VOF (P21, no. 4), at T = 300 K
functional: r2SCAN+U
lattice thermal conductivity (a): 11 W/(m K)
lattice thermal conductivity (b): 12 W/(m K)
lattice thermal conductivity (c): 17 W/(m K)

AlGa2Te3 (C2/m, no. 12), at T = 600 K
functional: r2SCAN+rVV10
lattice thermal conductivity (a): 0.95 W/(m K)
lattice thermal conductivity (b): 4.8 W/(m K)
lattice thermal conductivity (c): 1.2 W/(m K)

AlBiSe (P21/m, no. 11), at T = 600 K
functional: r2SCAN+rVV10
lattice thermal conductivity: 1.4 W/(m K)
isotopically pure lattice thermal conductivity: 1.4 W/(m K)
lattice thermal conductivity in 100 nm grains: 1.1 W/(m K)
lattice thermal diffusivity: 1.0 mm²/s
isochoric heat capacity: 1.36 MJ/(m³ K)
heat capacity weighted anharmonic linewidth percent of frequency: 2.9

CaRbBr3 (Pnma, no. 62), at T = 300 K
functional: r2SCAN+rVV10
lattice thermal conductivity (a): 0.69 W/(m K)
lattice thermal conductivity (b): 0.69 W/(m K)
lattice thermal conductivity (c): 0.58 W/(m K)

monoclinic InSe (C2/m), at 300 K
functional: r2SCAN+rVV10
lattice thermal conductivity: 5.1 W/(m K)
isotopically pure lattice thermal conductivity: 5.2 W/(m K)
lattice thermal conductivity in 100 nm grains: 3.3 W/(m K)
lattice thermal diffusivity: 3.4 mm²/s
isochoric heat capacity: 1.50 MJ/(m³ K)
heat capacity weighted anharmonic linewidth percent of frequency: 1.5
experiment: InSe (γ, R3m): thermal conductivity = 0.76 W/(m K) (along c)

Al3GaN4 (P-43m, no. 215), at T = 600 K
functional: r2SCAN
lattice thermal conductivity: 50 W/(m K)
isotopically pure lattice thermal conductivity: 50 W/(m K)
lattice thermal conductivity in 100 nm grains: 27 W/(m K)
lattice thermal diffusivity: 15 mm²/s
isochoric heat capacity: 3.40 MJ/(m³ K)
heat capacity weighted anharmonic linewidth percent of frequency: 0.64

Be4Te3Se (P-4m2, no. 115), at T = 600 K
functional: r2SCAN
lattice thermal conductivity: 18 W/(m K)
isotopically pure lattice thermal conductivity: 21 W/(m K)
lattice thermal conductivity in 100 nm grains: 10 W/(m K)
lattice thermal diffusivity: 9.7 mm²/s
isochoric heat capacity: 1.85 MJ/(m³ K)
heat capacity weighted anharmonic linewidth percent of frequency: 1.1

SnBa3P3 (P21/c, no. 14), at T = 600 K
functional: r2SCAN+rVV10
lattice thermal conductivity: 0.47 W/(m K)
isotopically pure lattice thermal conductivity: 0.47 W/(m K)
lattice thermal conductivity in 100 nm grains: 0.43 W/(m K)
lattice thermal diffusivity: 0.36 mm²/s
isochoric heat capacity: 1.30 MJ/(m³ K)
heat capacity weighted anharmonic linewidth percent of frequency: 7.4

Ca3Te2S (P-3m1, no. 164), at T = 600 K
functional: r2SCAN+rVV10
lattice thermal conductivity: 2.2 W/(m K)
isotopically pure lattice thermal conductivity: 2.2 W/(m K)
lattice thermal conductivity in 100 nm grains: 1.7 W/(m K)
lattice thermal diffusivity: 1.5 mm²/s
isochoric heat capacity: 1.43 MJ/(m³ K)
heat capacity weighted anharmonic linewidth percent of frequency: 3.6

anduoite (RuAs2), at T = 600 K
functional: r2SCAN
lattice thermal conductivity: 17 W/(m K)
isotopically pure lattice thermal conductivity: 17 W/(m K)
lattice thermal conductivity in 100 nm grains: 12 W/(m K)
lattice thermal diffusivity: 6.9 mm²/s
isochoric heat capacity: 2.40 MJ/(m³ K)
heat capacity weighted anharmonic linewidth percent of frequency: 0.61

TiLu2O5 (Pnma, no. 62), at T = 300 K
functional: r2SCAN
lattice thermal conductivity (a): 5.5 W/(m K)
lattice thermal conductivity (b): 9.2 W/(m K)
lattice thermal conductivity (c): 6.3 W/(m K)

Mg3CaCs4F12 (R-3m, no. 166), at T = 300 K
functional: r2SCAN
lattice thermal conductivity: 1.9 W/(m K)
isotopically pure lattice thermal conductivity: 1.9 W/(m K)
lattice thermal conductivity in 100 nm grains: 1.5 W/(m K)
lattice thermal diffusivity: 0.86 mm²/s
isochoric heat capacity: 2.18 MJ/(m³ K)
heat capacity weighted anharmonic linewidth percent of frequency: 3.2

MoIn2SbO8 (Cmmm, no. 65), at T = 600 K
functional: r2SCAN+U
lattice thermal conductivity (a): 11 W/(m K)
lattice thermal conductivity (b): 6.8 W/(m K)
lattice thermal conductivity (c): 14 W/(m K)

TiNaRbO3 (C2/c, no. 15), at T = 600 K
functional: r2SCAN
lattice thermal conductivity (a): 1.7 W/(m K)
lattice thermal conductivity (b): 1.5 W/(m K)
lattice thermal conductivity (c): 3.9 W/(m K)

MnBaTeO6 (P312, no. 149), at T = 300 K
functional: r2SCAN+U
lattice thermal conductivity: 8.1 W/(m K)
isotopically pure lattice thermal conductivity: 8.2 W/(m K)
lattice thermal conductivity in 100 nm grains: 5.8 W/(m K)
lattice thermal diffusivity: 3.9 mm²/s
isochoric heat capacity: 2.08 MJ/(m³ K)
heat capacity weighted anharmonic linewidth percent of frequency: 0.87

W2SeS3 (Pm, no. 6), at T = 600 K
functional: r2SCAN+rVV10
lattice thermal conductivity (a): 40 W/(m K)
lattice thermal conductivity (b): 45 W/(m K)
lattice thermal conductivity (c): 11 W/(m K)

B2CS (I-42d, no. 122), at T = 300 K
functional: r2SCAN
lattice thermal conductivity: 140 W/(m K)
isotopically pure lattice thermal conductivity: 160 W/(m K)
lattice thermal conductivity in 100 nm grains: 52 W/(m K)
lattice thermal diffusivity: 58 mm²/s
isochoric heat capacity: 2.36 MJ/(m³ K)
heat capacity weighted anharmonic linewidth percent of frequency: 0.15

VMn2S4 (P-1, no. 2), at T = 300 K
functional: r2SCAN
remark: metallic, and in good metals electrons carry most of the heat; the lattice part leaves out scattering by electrons, so may be too high
lattice thermal conductivity (a): 6.9 W/(m K)
lattice thermal conductivity (b): 7.1 W/(m K)
lattice thermal conductivity (c): 7.4 W/(m K)

Mg4GeSi (R-3m, no. 166), at T = 600 K
functional: r2SCAN
lattice thermal conductivity: 3.4 W/(m K)
isotopically pure lattice thermal conductivity: 3.5 W/(m K)
lattice thermal conductivity in 100 nm grains: 2.8 W/(m K)
lattice thermal diffusivity: 1.8 mm²/s
isochoric heat capacity: 1.89 MJ/(m³ K)
heat capacity weighted anharmonic linewidth percent of frequency: 2.9

AlIn3O6 (R-3, no. 148), at T = 600 K
functional: r2SCAN
lattice thermal conductivity: 5.8 W/(m K)
isotopically pure lattice thermal conductivity: 5.8 W/(m K)
lattice thermal conductivity in 100 nm grains: 3.9 W/(m K)
lattice thermal diffusivity: 1.8 mm²/s
isochoric heat capacity: 3.25 MJ/(m³ K)
heat capacity weighted anharmonic linewidth percent of frequency: 3.8

hexagonal SnMn3 (P63/mmc, no. 194), at T = 600 K
functional: r2SCAN
remark: metallic, and in good metals electrons carry most of the heat; the lattice part leaves out scattering by electrons, so may be too high
lattice thermal conductivity: 2.6 W/(m K)
isotopically pure lattice thermal conductivity: 2.6 W/(m K)
lattice thermal conductivity in 100 nm grains: 2.3 W/(m K)
lattice thermal diffusivity: 1.1 mm²/s
isochoric heat capacity: 2.48 MJ/(m³ K)
heat capacity weighted anharmonic linewidth percent of frequency: 2.4

MgZnSe2 (Pmc21), at 300 K
functional: r2SCAN+rVV10
lattice thermal conductivity: 12 W/(m K)
isotopically pure lattice thermal conductivity: 13 W/(m K)
lattice thermal conductivity in 100 nm grains: 6.0 W/(m K)
lattice thermal diffusivity: 7.5 mm²/s
isochoric heat capacity: 1.59 MJ/(m³ K)
heat capacity weighted anharmonic linewidth percent of frequency: 0.82

triclinic NbBiO4, at T = 300 K
functional: r2SCAN
lattice thermal conductivity: 1.9 W/(m K)
isotopically pure lattice thermal conductivity: 1.9 W/(m K)
lattice thermal conductivity in 100 nm grains: 1.6 W/(m K)
lattice thermal diffusivity: 0.79 mm²/s
isochoric heat capacity: 2.39 MJ/(m³ K)
heat capacity weighted anharmonic linewidth percent of frequency: 4.2

chopinite Mg3(PO4)2 (P21/c), at 300 K
functional: r2SCAN
lattice thermal conductivity: 7.8 W/(m K)
isotopically pure lattice thermal conductivity: 7.8 W/(m K)
lattice thermal conductivity in 100 nm grains: 5.4 W/(m K)
lattice thermal diffusivity: 3.2 mm²/s
isochoric heat capacity: 2.45 MJ/(m³ K)
heat capacity weighted anharmonic linewidth percent of frequency: 1.5

SnCdTl2Te4 (I-42m, no. 121), at T = 300 K
functional: r2SCAN+rVV10
lattice thermal conductivity: 0.38 W/(m K)
isotopically pure lattice thermal conductivity: 0.38 W/(m K)
lattice thermal conductivity in 100 nm grains: 0.33 W/(m K)
lattice thermal diffusivity: 0.31 mm²/s
isochoric heat capacity: 1.25 MJ/(m³ K)
heat capacity weighted anharmonic linewidth percent of frequency: 6.6

cubic Co3O4, at T = 600 K
functional: r2SCAN+U
lattice thermal conductivity: 29 W/(m K)
isotopically pure lattice thermal conductivity: 29 W/(m K)
lattice thermal conductivity in 100 nm grains: 16 W/(m K)
lattice thermal diffusivity: 7.2 mm²/s
isochoric heat capacity: 3.96 MJ/(m³ K)
heat capacity weighted anharmonic linewidth percent of frequency: 0.79

hexagonal InFeO3 (P63/mmc, no. 194), at T = 600 K
functional: r2SCAN+U
lattice thermal conductivity: 9.4 W/(m K)
isotopically pure lattice thermal conductivity: 9.5 W/(m K)
lattice thermal conductivity in 100 nm grains: 6.4 W/(m K)
lattice thermal diffusivity: 2.9 mm²/s
isochoric heat capacity: 3.27 MJ/(m³ K)
heat capacity weighted anharmonic linewidth percent of frequency: 3.4

Ta2Mn2Mg2O9 (P-3c1, no. 165), at T = 600 K
functional: r2SCAN+U
lattice thermal conductivity (a): 2.9 W/(m K)
lattice thermal conductivity (b): 2.9 W/(m K)
lattice thermal conductivity (c): 2.9 W/(m K)

NiGeSe3 (C2/m, no. 12), at T = 300 K
functional: r2SCAN+rVV10
lattice thermal conductivity: 7.8 W/(m K)
isotopically pure lattice thermal conductivity: 8.2 W/(m K)
lattice thermal conductivity in 100 nm grains: 5.3 W/(m K)
lattice thermal diffusivity: 4.7 mm²/s
isochoric heat capacity: 1.66 MJ/(m³ K)
heat capacity weighted anharmonic linewidth percent of frequency: 0.91

La4N2S3 (Pnnm), at 300 K
functional: r2SCAN
lattice thermal conductivity: 3.5 W/(m K)
isotopically pure lattice thermal conductivity: 3.5 W/(m K)
lattice thermal conductivity in 100 nm grains: 2.6 W/(m K)
lattice thermal diffusivity: 2.3 mm²/s
isochoric heat capacity: 1.56 MJ/(m³ K)
heat capacity weighted anharmonic linewidth percent of frequency: 2.1

VBi4Te7 (P-3m1, no. 164), at T = 300 K
functional: r2SCAN+rVV10
lattice thermal conductivity: 1.5 W/(m K)
isotopically pure lattice thermal conductivity: 1.5 W/(m K)
lattice thermal conductivity in 100 nm grains: 1.1 W/(m K)
lattice thermal diffusivity: 1.2 mm²/s
isochoric heat capacity: 1.23 MJ/(m³ K)
heat capacity weighted anharmonic linewidth percent of frequency: 2.0

CoYC (P42/mmc, no. 131), at T = 600 K
functional: r2SCAN
remark: metallic, and in good metals electrons carry most of the heat; the lattice part leaves out scattering by electrons, so may be too high
lattice thermal conductivity: 17 W/(m K)
isotopically pure lattice thermal conductivity: 17 W/(m K)
lattice thermal conductivity in 100 nm grains: 13 W/(m K)
lattice thermal diffusivity: 6.6 mm²/s
isochoric heat capacity: 2.54 MJ/(m³ K)
heat capacity weighted anharmonic linewidth percent of frequency: 0.76